DFT results

| compound | symmetry | case | functional | result |
|---|---|---|---|---|
| GaAl4N5 | I-4 | interstitial Na | r2SCAN, against HSE06's band edges | defect's donor level, below the conduction-band bottom 0.12 eV; defect's acceptor level, above the valence-band top 4.53 eV; defect's deepest level, from the nearer band edge 0.12 eV |
| AlTlRbCsS4 | C2/c | substitutional Be impurity at the Al site | r2SCAN, against HSE06's band edges | defect's donor level, below the conduction-band bottom 1.34 eV; defect's acceptor level, above the valence-band top 1.21 eV; defect's deepest level, from the nearer band edge 1.21 eV |
| AuYS2 | R-3m | substitutional P impurity at the S site | r2SCAN+rVV10, against HSE06's band edges | defect's donor level, below the conduction-band bottom 2.20 eV; dopant acceptor level above the valence-band top 0.98 eV; defect's deepest level, from the nearer band edge 0.98 eV |
| Ag2Al2TeS3 | C2 | interstitial H | r2SCAN, against HSE06's band edges | defect's donor level, below the conduction-band bottom 1.01 eV; defect's deepest level, from the nearer band edge 1.01 eV; defect's acceptor level, above the valence-band top 1.59 eV; formation energy of interstitial H⁺ at the valence-band top 0.26 eV |